| formula | symmetry | case | functional | volume per atom [Å³ per atom] |
|---|---|---|---|---|
| Cd3SSe2 | P31m, No. 157 | - | Stillinger-Weber (force field) | 26.7 |
| RhScTe | F-43m, No. 216 | biaxial ε∥ = +1.5%, (001) plane | TPSSh | 20.8 |